First-principles data

rutile GeO2 (P42/mnm), Sb on Ge's site next to a vacancy of Ge, charge -2, spin 1/2, about C1 symmetry, nucleus: Sb with 6 O at 1.86 to 2.04 Å, part of the defect, 4.44 Å from the atom with the most spin by HSE06 (remark: the isotropic part lacks core polarization) -> smallest-magnitude principal value of the ¹²¹Sb hyperfine tensor -3.11 MHz, principal component of the ¹²¹Sb hyperfine A tensor with the middle absolute value -3.58 MHz, ¹²¹Sb principal hyperfine coupling constant of largest magnitude -3.77 MHz